Calculated properties

At the hybrid DFT (HSE06) level, Au15Pt [P-6m2] shows a DOS within ~0.4 eV of E_F of 0.266 states/eV per atom.
At the BLYP level, CaIrO3 [P6_322] shows a DOS within ~0.4 eV of E_F of 0.470 states/eV per atom.
According to hybrid DFT (HSE06), a neutral Se vacancy (site 1 of 2) in Sc4BiSe3 [Pmmm] (32-atom cell) has a DOS within ~0.4 eV of E_F of 0.487 states/eV per atom.
At the hybrid DFT (HSE06) level, a neutral Pt vacancy defect (VPt) in BaGa4Pt2Rh [R-3m] (32-atom host supercell) shows a DOS within ~0.4 eV of E_F of 0.331 states/eV per atom.